Calculated properties

Calculations on SrPbNi₄O₆ (space group Cmmm) with DFT (PBE) yield an E_f of -1.11 eV atom⁻¹.
Calculations on HfZrTi₂Ge₄Si₄ (space group C222) with DFT (r2SCAN) yield a near-Fermi-level density of states (DOS, window half-width ≈ 0.4 eV) of 0.331 states/eV per atom.